Computed values

Within DFT-r2SCAN, O interstitial near the amorphous SiO₂/amorphous InGaZnO₄ interface (2.9 Å into the amorphous InGaZnO4 from interface 2, bonded to 2 O + 1 Zn at charge +2, bonded to 1 In + 1 Si + 2 Zn at charge -2) (remark: one site in one model; a metastable level in HSE06; the glass itself may hold the carrier; its depth differs with its charge; the same calculation in HSE06 missed its lab check) is found to have a thermodynamic transition level ε(0/-1) relative to the valence band maximum of amorphous InGaZnO₄ of 1.16 eV.